Calculated properties

| formula | symmetry | system | theory | remark | result |
|---|---|---|---|---|---|
| 5-atom silver cluster supported on monolayer SnS2 in the 1T phase | - | lowest form found, unreacted with the surface | rev-vdW-DF2 | the same calculation in r2SCAN+rVV10 missed its lab check | Eb/n relative to isolated adatoms (positive = attractive) 0.19 eV; E_(N−1) + E1 − EN (adsorbed clusters and isolated adatom) 0.22 eV; energy per atom relative to the bulk metal 0.87 eV; average energy per atom needed to remove all atoms of the cluster from the surface to vacuum as free atoms 1.90 eV; energy required to break up into separate 3- and 2-atom clusters on the surface 0.97 eV |
| 4H-SiC(0001), with one OH on each top Si atom | - | ordered monolayer of the aminosilane C10H17NSi (O-H* + R-SiMe2(NMe2) → O-SiMe2R* + HNMe2, R = phenyl), 2.04 molecules per nm², 1 per cell | optB88-vdW on rev-vdW-DF2 geometries | not checked against measurements; on the hexagonally stacked one of this polytype's two terraces; the reference surface relaxed to a lower form | grafting energy per molecule from the vapour onto the ungrafted surface (favourable when negative) -0.77 eV |
| dried amorphous SiO2, with strained, exposed Si and 1.4 free OH per nm² | - | C atom (bonded to H, 2 C and Ru; one of 9 alike) of intact adsorbed (benzene)(1,3-cyclohexadiene)ruthenium, coverage 0.69 per nm² | HSE06 ΔSCF on r2SCAN+rVV10 geometries | not checked against measurements; one small patch, and a learned potential made the glass; the surface is metastable, as it has a lower form | core-level C 1s binding-energy shift (relative to C bonded to H, 2 C and Ru in gaseous Ru(C6H6)(chd), a mean over 9 such atoms) 2.23 eV |
| pristine Ag(111) | - | O atom (in ClMoO2; bonded to Mo) of the adsorbed product of the step MoO2Cl2 → MoO2Cl* + Cl*, coverage 0.87 per nm² | r2SCAN ΔSCF on r2SCAN+rVV10 geometries | not checked against measurements; the product may have lower forms | O 1s binding energy shift relative to O bonded to Mo in gas-phase MoO2Cl2 (work function of the adsorbate-free surface added) -3.99 eV; O 1s BE shift, initial-state part (adsorbate-free surface WF added, reference: O bonded to Mo in gas-phase MoO2Cl2) -0.92 eV; O 1s BE shift due to final-state effects, referenced to O bound to Mo in MoO2Cl2 vapor (WF of the adsorbate-free surface added to the BE) -3.07 eV |
| reaction of cyclopentadienylzirconium trichloride (ZrCpCl3*) with AlI3* to ZrCpCl2* + AlClI3* on Al-terminated D0_23 ZrAl3(110) | - | - | rev-vdW-DF2 | the saddle has no imaginary mode on a rigid slab; the saddle is mainly another motion than the bond's breaking; further bonds break past the saddle | r(Zr···Cl) of the scissile bond in the transition structure 2.68 Å; Cl-Al separation at the saddle point for the nascent bond 3.25 Å; q_ads(TS), net Bader charge -2.33 e; ΔZPE‡ (forward) 0.00 eV |
| gas-phase dissociative electron attachment e⁻ + CuCp(OH2) → Cu(OH2)⁻ (as loosely held pieces) + Cp | - | - | CCSD(T)//ωB97X-D3(BJ) | not checked against measurements | thermochemical threshold Eth(0 K) 1.94 eV |
| uncovered amorphous Al2O3 surface | - | ligand transfer O* + Hacnac → O-H* + acnac* (acnac = 4-iminopent-2-en-2-olate), which hands acnac to a top Al atom (originally bonded to 3 O), 1.11 nm² cell | RPBE//r2SCAN+rVV10 | not checked against measurements; one patch of a glass that a learned potential made | activation energy from the adsorbed state -0.15 eV; energy of the TS referenced to the separated reactants -0.95 eV; reverse barrier 0.37 eV; highest overall barrier between any state and a later state on the energy profile 0.00 eV |
| magnesia | Fm-3m, cubic | B–Li complex (B_Mg–Li_Mg), charge +1, spin 1/2, about Cs symmetry, nucleus: Mg with 6 O at 2.00 to 2.20 Å, 2.2 Å from the atom with the most spin | PBEsol on HSE06 geometries | HSE06, which gave the structure, may spread the hole too far | CQ(²⁵Mg) 1.30 MHz; N↑ − N↓ in the atom's Voronoi cell 0.005 electrons |
| diamond cubic silicon | - | Au–In complex (Au_Si–In_Si), in its lowest form at each charge | HSE06 | - | Ω_rel for q = -1 with EF at the valence-band maximum 14.2 Å3; defect relaxation volume in charge state -1 at EF = E_CBM 17.0 Å3; biaxial strain coefficient of the defect formation energy ((001) plane, tensile positive), lowest value over all orientations, charge state -1, Fermi energy at the valence-band edge -148 meV/%; maximum dE_f/dε over defect orientations for biaxial tensile strain in the (001) plane, q = -1, EF at the VBM -89 meV/%; minimum ∂E_form/∂ε over orientations, uniaxial tension along [110] with lateral relaxation, charge state -1, Fermi level at Ev -151 meV/%; formation energy change per unit tensile strain under [110] uniaxial stress, highest value over orientations, q = -1, EF at the valence band maximum 13 meV/% |
| amorphous multicomponent oxide with In, Ga and Zn cations in a mole ratio of 2:1:1 | - | Zn atom (bonded to 4 O; 3.49 Å from the defect) at interstitial H (charge -1; as H on metal; nearest metals In at 1.8 Å, In at 2.7 Å, Zn at 2.8 Å, Zn at 2.9 Å and Zn at 3.5 Å) | LAK on r2SCAN geometries | such values missed their lab check; a learned potential made the glass; usually not the lowest form at this charge | ⁶⁷Zn quadrupole coupling constant (C_Q) 21.8 MHz |
| threefold-coordinated Ge atom with one dangling bond and three Ge neighbours, near the interface between SiO2 and Ge(001) | - | 1.0 Å into the Ge from interface 2 | r2SCAN | one site in one model; shallow levels aren't counted | charge state stable for all Fermi levels in the Ge band gap -1 e |
| monoclinic zirconium oxide | P21/c, monoclinic | Cl–Y complex (Cl_O–Y_Zr), charge +1, spin 1/2, on the O site with 3 Zr at a mean 2.09 Å, about C1 symmetry, nucleus: Cl with 2 O at 2.37 to 2.70 Å, 3 Zr at 2.47 to 3.03 Å and 1 Y at 2.74 Å, part of the defect, 2.37 Å from the atom with the most spin | DD-PBE0 on HSE06 geometries | this charge is never the stable one; the isotropic part lacks core polarization | Fermi contact term for ³⁵Cl 65.5 MHz; A_aniso(³⁵Cl) (A∥ = A_iso + 2A_aniso) 27.5 MHz |
| polar orthorhombic (Pca21) Hf0.5Zr0.5O2 with Ba on 6.25% of the cation sites and compensating vacancies on 3.12% of the O sites | - | (001) film at +2% biaxial strain, one quasi-random Hf15Zr15Ba2O62 cell, uniform polarization reversal with oxygen crossing the cation planes, through Pbcm | r2SCAN+rVV10 | - | volume per cation at the transition state 34.32 Å3; calculated electronic band gap (at the transition state) 3.86 eV |
| monoclinic HfO2 | P21/c | S on O's site next to Si on Hf's site, charge +1, spin 1/2, on the O site with 4 Hf at a mean 2.20 Å, about C1 symmetry, nucleus: S with 1 Si at 2.18 Å, 1 O at 2.35 Å and 3 Hf at 2.57 to 2.76 Å, part of the defect and with the most spin | HSE06 | this charge is never the stable one; the isotropic part lacks core polarization | ³³S HFC tensor principal component (smallest in magnitude) -18.0 MHz; intermediate-magnitude principal value of the ³³S hyperfine tensor -18.6 MHz; sulfur-33 hyperfine interaction principal value of greatest magnitude 138 MHz |
| bare β-Ga2O3(010) | - | ordered monolayer of the carboxylic acid C5H10O2 (R-COOH → RCOO* + H*, R = butyl, H* on a surface anion), 2.91 molecules per nm², 2 per cell | rev-vdW-DF2 | - | number of gauche defects in the tails 0 per cell; average number of bonds formed with the substrate 2 per molecule; average O(molecule)–Ga(surface) bond distance 2.02 Å |
| bare rutile SnO2(110) | - | ordered monolayer of the phosphonic acid C12H11O3P (R-PO(OH)2 → RPO3H* + H*, R = biphenyl-4-yl, H* on a surface anion), 2.33 molecules per nm², 1 per cell | BEEF-vdW on rev-vdW-DF2 geometries | this kind of calculation missed its lab check; sensitive to the slab's thickness; such changes were mostly too negative; protons moved, so the layer isn't quite the equation's product; may be far off, as the layer closes the slab's gap | surface-dipole contribution to the work function change on coating (vacuum-level step, no band bending) -0.87 eV |
| gaseous GaHBr | - | name: bromohydridogallium | binary-encounter-Bethe (BEB) theory on G0W0 levels//ωB97X-D3(BJ) | not checked against measurements | total cross section for ionization by electron impact at 10 eV 0.182 Å²; total cross section for ionization by electron impact at 12 eV 0.772 Å²; total cross section for ionization by electron impact at 15 eV 2.22 Å²; total cross section for ionization by electron impact at 20 eV 4.31 Å²; total cross section for ionization by electron impact at 30 eV 6.62 Å²; total cross section for ionization by electron impact at 50 eV 8.11 Å² |
| the gas-phase reaction Al(CH3CH(CH3)O)(CH3)2 + Si(NH2)(OSiH3)3 → Al(NHSi(OSiH3)3)(CH3)2 + CH3CH(CH3)OH | - | second reactant: a molecular model of an amino group on oxide; surface modeled: silicon oxynitride | r2SCAN-D4//ωB97X-D3(BJ) | not checked against measurements; the pair has a much lower bound form, so the molecule may stay on the site instead; the new group bends back onto the metal, which a surface may not allow | enthalpy of reaction at 298 K 16.1 kJ/mol |
| amorphous InGaO_x (In/Ga = 1/2) | - | Ga atom (bonded to 5 O; to 4 O without the defect; 2.56 Å from the defect) at interstitial H (charge -1; as a hydroxyl; nearest metals Ga at 2.5 Å, Ga at 2.6 Å, In at 2.6 Å, Ga at 2.8 Å and In at 2.8 Å) | LAK on r2SCAN geometries | such values missed their lab check; a learned potential made the glass; metals trap two of the electrons, and in HSE06 such forms are almost never as stable as charge +1; includes a lasting rearrangement of the glass | ⁷¹Ga quadrupolar coupling constant C_Q -24.3 MHz |
| adsorbed SiCl4 on the silicon-terminated (10-12) surface of TaSi2 already bearing 6.5 CH3 per square nanometer | - | 1.53 nm² cell | r2SCAN+rVV10//rev-vdW-DF2 | the same calculation in rev-vdW-DF2 missed its lab check on clean surfaces; the surface itself rearranges | adsorption energy ΔE_ads (exothermic negative) -0.38 eV; E_ads − E_ads(clean surface), positive if weaker 0.04 eV |
| Si dangling bond (backed by one Ge, one O and one Si) with added SH near the interface of HfO2/SiO2 on Si0.5Ge0.5(001) strained to Si | - | 0.6 Å into the Si0.5Ge0.5 from interface 1, the upper (001) face of Si0.5Ge0.5 against SiO2 | r2SCAN | one site in one model; this method missed its lab check | S–H interatomic distance, q = 0 1.344 Å; sulfur–hydrogen harmonic stretching wavenumber, charge state 0 2648 cm⁻¹; S-H stretch wavenumber with anharmonic correction, charge 0 2542 cm⁻¹; harmonic ν̃(S–D) for defect charge 0 1901 cm⁻¹; anharmonic S-D stretching frequency, charge state 0 1847 cm⁻¹ |
| the aqueous cleavage of the Si-Si bond of Si(SiH3)F2-SiH3 (a cluster model of silicon) by F⁻ | - | 1 further explicit water, etchant at 1 mol/L, associative path | DLPNO-CCSD(T)/CBS//B3LYP-D4 plus ωB97M-V/SMD solvation | this method missed its lab check; rough, as its top isn't a saddle; with so few waters the barrier may be far off | free energy of activation ΔG_act (25 °C, max. rise from reactants or any prior minimum) 62.1 kJ/mol; log10(k_Eyring/s⁻¹) per bond at 25 °C with 1 mol/L etchant 1.9 |
| reaction Al(acac)Cl* → Al(acac)* + Cl* on Al-terminated NiAl(100) | - | acac: acetylacetonate | optB88-vdW//rev-vdW-DF2 | this method puts whole depositions too far uphill | reaction energy for separately adsorbed reactants and products 0.57 eV |
| wurtzite aluminum nitride | P63mc, hexagonal | Ga–Ge complex (Ga_Al–Ge_Al), charge +1, atom: Ge with 4 N at 1.87 to 1.88 Å, part of the defect | PBEsol ΔSCF on r2SCAN geometries | such values missed their lab check | Ge 2p core-level binding energy shift relative to substitutional Ge on the Al site in charge state +1 -0.03 eV |